Ni deposition on the (111) face of Ni via thermal ALD half-cycles of Ni(acac)2 and O₃, doses: 10 Pa for 2 s then 100 Pa for 10 s, with 5 s purges, acac: acetylacetonate; a mean-field microkinetic model on optB88-vdW//rev-vdW-DF2 (worse than guessing on published processes) (remark: this model missed its lab check; the growth of metal is probably false, as such processes give oxides; the model has no sink for the precursor's carbon, so any that stays limits growth; saturation is unsure, as dense layers rebuild the surface; no growth of Ni, with solid C favoured; that may be false, as this functional puts deposition too far uphill); net Ni growth per cycle (100 °C) 0.00 atoms/nm²